Computed values

1. interstitial H in amorphous InGaZnO4 of low density (5.53 g/cm³), charge -1, with H bonded to Zn at 1.63 Å, In at 1.98 Å, and 2.49 Å from the nearest O: DFT-r2SCAN (remark: a learned potential made the glass; this method's wavenumbers just missed their lab check) frequency of the highest harmonic H mode 1517 cm⁻¹, net atomic charge of H from Bader analysis -0.41 e